When VSiC2 (P3m1) is calculated with DFT-PBE, the density of states within about 0.4 eV of the Fermi level is 0.505 states/eV per atom.